First-principles data

HSE06 with spin-orbit coupling, on the junction's k-mesh gives Be2InGa3Sn2As8 in P2 a calculated E$_g$ of the junction material (with SOC) of 1.00 eV. HSE06 with spin-orbit coupling, on the junction's k-mesh predicts that chalcopyrite SnMgAs$_2$ in I$\bar{4}$2d (donors: 5, acceptors: 5, bias: 0.3) has a calculated E$_g$ of the junction material (with SOC) of 1.16 eV. HSE06 with spin-orbit coupling, on the junction's k-mesh gives SnIn$_2$MgN$_4$ in Pmn2$_1$ (donors: 5, acceptors: 5, bias: 0.3) a calculated E$_g$ of the junction material (with SOC) of 1.51 eV. HSE06 with spin-orbit coupling, on the junction's k-mesh gives SnIn$_2$BeAs$_2$P$_2$ in Fmm2 a calculated E$_g$ of the junction material (with SOC) of 1.14 eV.